First-principles data

Calculations on Zr₂NiPdAg₂In₂ (P-4m2) with r2SCAN meta-GGA yield a Drude plasma frequency of 3.56 eV, an RMS Fermi velocity of 4.86 ×10⁵ m/s, a ρλ of 19.4 ×10⁻¹⁶ Ω m², a lowest plasma frequency ωp of 3.44 eV, a maximum plasma frequency of 3.63 eV and a ρ × λ (best axis) of 18.7 ×10⁻¹⁶ Ω m².